[r2SCAN] AlB2-type manganese diboride (remark: not the ground state): C44 = 88.13 GPa, maximum local spin moment = 2.895 μB, longitudinal sound speed in the polycrystalline material = 7.378 km/s, polycrystalline transverse sound velocity = 4.568 km/s, Debye temperature from elastic constants = 752.1 K; vs experimental value: ordered moment = 2.6 μB (for Mn, 77 K), Debye temperature = 632 K (calorimetric, low-temperature specific heat)
[LDA] PtNb2 in I4/mcm, #140: theoretical bandgap = 0.0 eV; vs experimental value: PtNb2 (P42/mnm): band gap = 0 eV (a metal, no gap)
[PBEsol] In3Al5As3Sb5 in R3m: bulk modulus B0 = 53 GPa
[r2SCAN+SOC] Au5Nb in Cmmm, #65, +2% equibiaxial strain in (001), other strain components zero: theoretical bandgap = 0.0 eV